1. InP (F-43m) with Te on 6.25% of the P sites (1.2×10²¹ cm⁻³), periodic array of neutral dopants, at the undoped r2SCAN+rVV10 lattice, no spin-orbit coupling: DFT (r2SCAN) (remark: not checked against measurements) band velocity relative to the undoped band's (corrected for the array's band folding, at the Fermi surface) 1.01, spectral weight kept by the unfolded band (at the Fermi surface) 88 %, share of the band on Te (at the Fermi surface) 1.6 %, share of the band on the replaced atom before doping (at the Fermi surface) 2.6 %
2. alpha-quartz SiO2, vacant O site neighboring substitutional Zr on the Si site (Va(O)–Zr(Si)), charge -1, spin 1/2, about C1 symmetry, nucleus: Zr with 3 O at 1.98 to 2.01 Å, part of the defect and with the most spin: hybrid DFT (HSE06) (remark: hardly checked against measurements for such a metal; much of the isotropic part may be the PAW potential's error; the isotropic part is numerically unsure by about 3 MHz; the orbital term is left out, and may be large; the isotropic part lacks core polarization) isotropic ⁹¹Zr hyperfine coupling a 35.8 MHz
3. Σ31 (651)[-111] symmetric tilt grain boundary in bcc W: PBEsol + Landauer transport (remark: the same calculation in r2SCAN missed its lab check) specific resistance 1.00 fΩ m², mean electron reflection probability 47.4 %, Landauer conductance per area 0.4720 ×10¹⁵ S/m²
4. gas-phase dissociative ionization e⁻ + GeCl2(py) → GeCl2 + pyridine⁺ + 2 e⁻, py: pyridine: ωB97M-V//ωB97X-D3(BJ) (remark: not checked against measurements) thermochemical threshold energy at 0 K 10.09 eV
5. one He atom on free-standing graphene with a ten-atom hole (two fused rings) whose 8 rim atoms each carry one H: transition-state theory on HSE06-D3(BJ) on r²SCAN+rVV10 geometries (remark: not checked against measurements; rough, by a factor of ten or more; no tunnelling) log10 of the rate of crossing the barrier through the sheet in s⁻¹ (per opening, from the gas at 1 bar, 25 °C) 6.5, log10 of the rate of crossing the barrier through the sheet in s⁻¹ (per opening, from the gas at 1 bar, 400 °C) 7.2
6. Si(OEt)4 adsorbed on hydroxylated hexagonal La2O3(0001), with 10.0 OH per nm², intact molecule, surface coverage 0.83 nm^-2: r²SCAN+rVV10 (remark: one of several forms of this termination; the surface is metastable, as it has a lower form) net Bader charge on the adsorbate -0.02 e, vacuum level shift on adsorption 0.23 eV
7. surface reaction Al(CH3)Br2_ads → AlBr2_ads + CH3_ads over Mo(111): optB88-vdW//rev-vdW-DF2 (remark: the same calculation in rev-vdW-DF2 missed its lab check) activation barrier from the adsorbed reactant 0.57 eV, energy of the transition state relative to the gas-phase reactant -3.04 eV
8. (2×1)-reconstructed Si0.5Ge0.5(100) with each dimer atom capped by a single H, surface Ge atom (bonded to 3 Si, and to Mo of the adsorbate; level with the adsorbate-free surface's top heavy atom) beside reacted MoO2Cl2 (split into Cl2HMoO (with H from the slab, on Ge) and O (on Si)), surface concentration Γ = 0.82 nm⁻²: r²SCAN+rVV10 (remark: one random arrangement of the alloy; other products may be lower) shortest bond length Ge-Si 2.41 Å, longest bond length Ge-Si 2.45 Å, bond length Ge-Mo (to the adsorbate) 2.63 Å
9. bilayer of α-In2Se3 (fourfold side down) on α-In2Se3 (fourfold side up) midway between AcBbA BcCaB and AcBbA CaAbC stacking, at 1 GPa vertical pressure, sites listed from the bottom up, capitals for anions: r²SCAN+rVV10 (remark: not checked against measurements; a layer's own planes slip at some shifts, so it may keep its form only by symmetry) energy (enthalpy) relative to AcBbA BcCaB stacking 31.63 meV per unit cell, interlayer spacing between the facing atomic planes 3.082 Å
10. Al3Sc in Pm-3m, free-standing 0.71 nm thick (111) film, 3 atomic layers, with 3.5 N atoms/nm² adsorbed in an ordered layer on the top face: RPBE on rescaled r²SCAN geometries (remark: not checked against measurements) adsorption energy per N atom (against ½ N2, negative if bound, without zero-point energy) -0.94 eV
11. reaction MoH2Cp2* → MoH2(cyclo[CCHCHCHCH])(Cp)* + H* on Si-terminated Mo5Si3(110): harmonic transition-state theory on optB88-vdW//rev-vdW-DF2 (remark: the same calculation in rev-vdW-DF2 missed its lab check on barriers; the saddle has no imaginary mode on a rigid slab) log10 of the forward rate constant in s⁻¹ (200 °C) 4.3, log10 of the forward rate constant in s⁻¹ (300 °C) 5.8, log10 of the forward rate constant in s⁻¹ (400 °C) 6.8, log10 of the backward rate constant in s⁻¹ (300 °C, per site at unit coverages) -1.8, log10 of the reaction probability per collision from the gas (300 °C) 0.0
12. wurtzite AlN with Mg on 2.08% of the cation sites and O on 2.08% of the anion sites, σ = 0, Al47MgN47O SQS (one configuration), lowest path found for P reversal of 48 f.u., no constraint on the path: DFT (PBEsol) (remark: not checked against measurements) switching barrier 86.9 meV per formula unit